amorphous ZrO2/amorphous Al2O3 heterostructure, Zr atom (bonded to 6 O at 2.08 to 2.22 Å and 1 H at 2.15 Å; bonded to the added H; 4.8 Å into the amorphous ZrO2 from the interface) at interstitial H (charge -1; 4.0 Å into the amorphous ZrO2 from the interface) in a stack
functional: HSE06 hybrid DFT
remark: one small model of the interface; includes a wider rearrangement of the stack
ground-state intrinsic atomic orbital charge q_IAO of Zr: 1.53 e